Crystal  Case  Method  Remark  Reaction energy (each species adsorbed separately) [eV]
*CH3CH2OH + *O → *CH3CH2O + *OH on Mo(110)  -  optB88-vdW//rev-vdW-DF2  not checked against measurements  -0.51
reaction Ru(dmpd)2* → Ru(dmpd)* + dmpd* on Ru(10-15)  dmpd: 2,4-dimethylpentadienyl  optB88-vdW//rev-vdW-DF2  this method puts whole depositions too far uphill  -2.47